Calculated properties

Formula  Case  Theory  Remark  Result
MgO  V_Mg–F_O center, charge +1, spin 1, about Cs symmetry, nucleus: F with 5 Mg at 2.08 to 2.20 Å, part of the defect, 4.32 Å from the atom with the most spin  HSE  HSE06, which gave the structure, may spread the hole too far; in a test radical the isotropic part was over 25% off the all-electron value  ¹⁹F hyperfine A-tensor eigenvalue with the smallest absolute value -0.49 MHz; principal fluorine-19 hyperfine coupling of intermediate magnitude -5.38 MHz; ¹⁹F hyperfine A-tensor eigenvalue with the largest absolute value -6.04 MHz; core-polarization contribution to the isotropic ¹⁹F hyperfine constant -0.45 MHz
hydrogen loss from adsorbed CH3OH (CH3OH* → CH3O* + H*) on the Ru(0001) slab carrying 1.9 preadsorbed C5H4Me groups per nm²  supercell area of 1.59 nm²  optB88-vdW//rev-vdW-DF2  not checked against measurements  reaction energy relative to isolated adsorbed species, without coadsorbate interactions -0.78 eV
fluorine-terminated m-ZrO2(-111) with a F surface density of 18.0 nm⁻²  reaction Zr* + 4 F* + 3 Si(CH3)3(OCH3)(g) → Zr vacancy + ZrF(OCH3)3(g) + 3 SiF(CH3)3(g) at a top Zr atom (originally bonded to 6 F; already out on the surface, 6.4 Å from its lattice site), rebuilt surface structure, A_cell = 1.33 nm²  RPBE//r2SCAN+rVV10  r2SCAN+rVV10 missed its lab check on which materials etch; the surface has many rebuilt forms, and lower ones may exist; the surface is metastable, as it has a lower form  overall reaction energy per atom removed 0.55 eV
InAlP2 in the P-4m2 structure with 3.12% substitution of Al by Cd (3.4×10²⁰ cm⁻³)  ordered alloy, neutral dopants in a periodic supercell, undoped r2SCAN lattice parameters, without SOC  TASK on r2SCAN geometries  the same calculation in HSE06 missed its lab check  optical (conductivity) effective mass of holes in the c direction (undoped host, RBA, same carrier density) 0.680 mₑ; rigid-band basal-plane (⊥ c) hole optical mass of the dopant-free host at the same carrier concentration 0.540 mₑ
the reaction CoCl2* → CoCl* + Cl* on Si-terminated CoSi2(111) precovered with 5.4 Co per nm²  1.12 nm² cell  rev-vdW-DF2  this method missed its lab check on clean surfaces' barriers  E_a from the adsorbed reactant 0.48 eV; reverse barrier referenced to the products adsorbed separately 0.28 eV; apparent activation energy relative to the gas-phase reactant -3.51 eV; coverage-induced shift of the transition-state energy from its clean-surface value, both relative to the gas phase -0.19 eV
monolayer of NbOI2-type TaOClI (Cl and I on alternate bridges, with the metals paired across Cl)  polar initial guess, then relaxed  HSE06 on r2SCAN+rVV10 geometries  not checked against measurements; it has no polar well  theoretical energy gap 1.77 eV
the second intermediate in the aqueous cleavage of the Si-O bond of Si(OH)2F-OSiH3 (a cluster model of SiO2) by HF  2 further explicit waters, etchant at 1 mol/L, associative path; at this point: adduct  ωB97M-V/SMD//B3LYP-D4  -  Wiberg bond index (WBI) for the Si-O bond to the departing group 0.40; IAO atomic charge at the Si centre 1.98 e; leaving O atom charge (IAO) -0.85 e
N outdiffusion at θ-CuAl2(001) (Al termination)  4 N adatoms per cell (5.5 per nm²), the least tightly bound one going from its lowest-energy absorbed state 2.15–5 Å deep to the lowest-energy one up to 2.15 Å deep, the rest staying on the surface  BEEF-vdW on rescaled rev-vdW-DF2 geometries  not checked against measurements  E_a (overall, without ZPE) 1.05 eV